DFT results

undercoordinated Si site (three C neighbors, one dangling bond) to which F has been added near the boundary between SiO₂ and 4H-SiC(112̄0), 0.8 Å into the 4H-SiC from interface 1 by HSE06 (remark: one site in one model) => net spin magnetic moment in charge state 0 0.00 Bohr magnetons, nearest-neighbour distance of the F atom (F–Si), q = 0 1.587 Å, IAO-based partial atomic charge on F at total charge 0 -0.52 e